Simulation summary

| Formula | Symmetry | Theory | Volume [Å³ per atom] |
|---|---|---|---|
| Al2CuLiSe2S2 | No. 5 | DFT-HSE06 | 20.7 |
| Ta4Tl2O11 | No. 15 | DFT-HSE06 | 12.7 |
| ordered Cs0.5Li0.5Sn | No. 227 | r2SCAN+rVV10 | 37.1 |
| Rh3SbTe2 | No. 194 | r2SCAN+rVV10 | 19.5 |